Computed values

| Crystal | Symmetry | Case | Functional | Result |
|---|---|---|---|---|
| ordered Sn0.2Si0.8 | C2/m | in the unit cell of GeSi4 | LDA | density of states within about 0.2 eV of the Fermi level 0.042 states/eV per atom |
| Mg2NiZn | Fm-3m | - | GGA-PBEsol | density of states within about 0.2 eV of the Fermi level 0.383 states/eV per atom; mean Fermi velocity 8.525 10⁵ m/s; shear modulus (Hill average) 34.92 GPa; Young's modulus (Hill average) 91.05 GPa; elastic constant C11 92.71 GPa; elastic constant C12 69.66 GPa |
| ordered Ti2Si0.5Sn0.5 | C2/m | in the unit cell of Ti4AlSn | r²SCAN | density of states within about 0.2 eV of the Fermi level 0.819 states/eV per atom; Drude plasma energy (mean over directions) 3.608 eV; resistivity times mean free path, ρλ (mean over directions) 13.67 10⁻¹⁶ Ω m² |
| LiMoOsAl | F-43m | under biaxial strain of -2.4% in the (001) plane | GGA-PBEsol | density of states within about 0.2 eV of the Fermi level 0.128 states/eV per atom; energy relative to the unstrained cell 13.03 meV/atom; mean in-plane stress, positive in tension -6.251 GPa |
| TiZr2Pt | Ama2 | - | HISS | density of states within about 0.2 eV of the Fermi level 0.722 states/eV per atom |
| Ba2NiGe | R3m | - | optB86b-vdW | density of states within about 0.2 eV of the Fermi level 0.843 states/eV per atom; mean Fermi velocity 2.632 10⁵ m/s |
| LaCuAgGe2 | I-4m2 | - | MVS | density of states within about 0.2 eV of the Fermi level 0.254 states/eV per atom |
| CdSnSe2 | P4/mmm | in the unit cell of PbSnSe2 | GGA-PBEsol | density of states within about 0.2 eV of the Fermi level 0.201 states/eV per atom; mean Fermi velocity 6.811 10⁵ m/s |
| BaIr2Co | R3m | - | MVS | density of states within about 0.2 eV of the Fermi level 0.546 states/eV per atom; mean Fermi velocity 4.745 10⁵ m/s; spin polarisation near the Fermi level -45.06 %; largest spin moment on one atom 1.939 μB |
| Ti3MoCu2 | P4/mmm | - | r²SCAN+rVV10 | density of states within about 0.2 eV of the Fermi level 1.135 states/eV per atom |
| ZrSe | P-6m2 | in the unit cell of ZrTe | LDA+SOC | density of states within about 0.2 eV of the Fermi level 0.176 states/eV per atom; mean Fermi velocity 2.329 10⁵ m/s |
| Hf2MoIn | P4/mmm | at 6 GPa | SCAN | density of states within about 0.2 eV of the Fermi level 0.485 states/eV per atom; mean Fermi velocity 4.639 10⁵ m/s |
| Hf3SSe2Te3 | P3m1 | -4.5% biaxial (0001) strain at constant perpendicular cell length | rev-vdW-DF2 | density of states within about 0.2 eV of the Fermi level 0.269 states/eV per atom |
| Pd2Ni2GeSi | P4mm | - | WC | density of states within about 0.2 eV of the Fermi level 0.165 states/eV per atom |
| BaCrF6 | R-3m | under biaxial strain of -1% in the (0001) plane | LDA | density of states within about 0.2 eV of the Fermi level 0.914 states/eV per atom; spin polarisation near the Fermi level 100 %; largest spin moment on one atom 1.857 μB |
| TaRhNi2 | P4/mmm | - | LDA (VWN) | density of states within about 0.2 eV of the Fermi level 0.369 states/eV per atom; mean Fermi velocity 2.481 10⁵ m/s |
| Ti2ZnGe3 | Amm2 | +2% biaxial (100) strain at constant perpendicular cell length | r²SCAN+SOC | density of states within about 0.2 eV of the Fermi level 0.485 states/eV per atom; energy relative to the unstrained cell 9.653 meV/atom; mean in-plane stress, positive in tension 4.691 GPa |
| divanadium trisulfide | R-3c | P = 6 GPa | GAM | density of states within about 0.2 eV of the Fermi level 0.735 states/eV per atom |
| MgLaNi2P2 | P-3m1 | - | MS0 | density of states within about 0.2 eV of the Fermi level 0.433 states/eV per atom |
| LaZn | Imma | - | GGA-PBEsol | density of states within about 0.2 eV of the Fermi level 0.846 states/eV per atom; mean Fermi velocity 3.952 10⁵ m/s; Drude plasma energy (mean over directions) 4.463 eV; resistivity times mean free path, ρλ (mean over directions) 12.59 10⁻¹⁶ Ω m² |
| Pb2HgSSe2 | Imm2 | - | GGA-PBEsol | density of states within about 0.2 eV of the Fermi level 0.154 states/eV per atom |
| LaAg2Al2 | I4/mmm | under biaxial strain of -1.5% in the (110) plane | r²SCAN+SOC | density of states within about 0.2 eV of the Fermi level 0.531 states/eV per atom; energy relative to the unstrained cell 3.342 meV/atom; mean in-plane stress, positive in tension -1.711 GPa |
| Sc2HfTe4 | Cmmm | +2% biaxial strain in the (001) plane, other dimensions held | GGA-PBEsol | density of states within about 0.2 eV of the Fermi level 0.600 states/eV per atom; energy relative to the unstrained cell 8.292 meV/atom; mean in-plane stress, positive in tension 2.329 GPa |
| niobium hemicarbide | Pnnm | - | rSCAN | density of states within about 0.2 eV of the Fermi level 0.393 states/eV per atom |